Computed values

ordered GeSe0.875S0.125 in P-1, wavelength: 670, thickness: 2500, diameter: 30, bias: 5, gap: HSE06, bands: semilocal, hole mobility: 60, shift: -0.2 by HSE06, with r2SCAN's spin-orbit correction and a shift set by hand (remark: with an input set by hand) => calculated energy gap of the photodiode's absorbing layer 1.19 eV
Bi12SnO20 in I23, wavelength: 248, thickness: 2000, diameter: 50, bias: 3, gap: HSE06, bands: hse06 by HSE06, with r2SCAN's spin-orbit correction => calculated energy gap of the photodiode's absorbing layer 3.33 eV
CsGaSb2 in Pna2_1, wavelength: 670, thickness: 2000, diameter: 20, bias: 3, gap: HSE06, bands: semilocal by HSE06, with r2SCAN's spin-orbit correction => calculated energy gap of the photodiode's absorbing layer 1.70 eV
Te2Se in C2, wavelength: 940, thickness: 600, diameter: 5, bias: 1.2, gap: HSE06, bands: hse06 by HSE06, with r2SCAN's spin-orbit correction => calculated energy gap of the photodiode's absorbing layer 0.73 eV
Hf3N2O3 in Cmcm, wavelength: 248, thickness: 2000, diameter: 50, bias: 3, gap: HSE06, bands: semilocal, shift: 0.26 by HSE06, with r2SCAN's spin-orbit correction and a shift set by hand (remark: with an input set by hand) => calculated energy gap of the photodiode's absorbing layer 4.83 eV
CaPb4Te5 in I4/m, wavelength: 850, thickness: 600, diameter: 5, bias: 1.2, gap: HSE06, bands: hse06 by HSE06, with r2SCAN's spin-orbit correction => calculated energy gap of the photodiode's absorbing layer 0.84 eV
Ga2O3 in R-3, wavelength: 193, thickness: 1200, diameter: 40, bias: 3, gap: HSE06, bands: semilocal by HSE06, with r2SCAN's spin-orbit correction => calculated energy gap of the photodiode's absorbing layer 4.26 eV
O8PbSn3 in P2, wavelength: 355, thickness: 2000, diameter: 50, bias: 3, gap: HSE06, bands: semilocal by HSE06, with r2SCAN's spin-orbit correction => calculated energy gap of the photodiode's absorbing layer 2.27 eV
Al2As3Tl in Cc, wavelength: 630, thickness: 600, diameter: 10, bias: 0.5, gap: HSE06, bands: semilocal by HSE06, with r2SCAN's spin-orbit correction => calculated energy gap of the photodiode's absorbing layer 1.28 eV
CdGa2GeAs4 in Pmn21, wavelength: 850, thickness: 800, diameter: 10, bias: 2.8, gap: HSE06, bands: hse06 by HSE06, with r2SCAN's spin-orbit correction => calculated energy gap of the photodiode's absorbing layer 0.88 eV
aluminum nitride in Pbam, wavelength: 193, thickness: 2000, diameter: 80, bias: 5, gap: HSE06, bands: semilocal, shift: 0.49 by HSE06, with a shift set by hand (remark: with an input set by hand) => calculated energy gap of the photodiode's absorbing layer 5.95 eV
Zn4Ge3Se10 in I-42d by HSE06, with r2SCAN's spin-orbit correction => calculated energy gap of the photodiode's absorbing layer 2.29 eV